Simulation summary

Crystal; Case; Functional; Remark; Initial-state O 1s core-level binding energy shift relative to the O average in the defect-free film [eV]; O 1s binding energy shift without final-state effects, relative to the same atom in the absence of the defect [eV]
amorphous InGaZnO4 (a-InGaZnO4); "O atom (bonded to 1 In, 1 Ga and 1 Zn; 2.94 Å from the defect) at interstitial H (charge -1; as H on metal; nearest metals In at 1.9 Å, In at 2.0 Å, Zn at 3.3 Å, Zn at 3.3 Å and Ga at 3.3 Å)"; DFT (r2SCAN); "not checked against measurements; a learned potential made the glass; usually not the lowest form at this charge; without the cell's charged background, about 0.2 eV higher per unit of positive charge; with the core hole its sign may differ"; 0.13; 0.06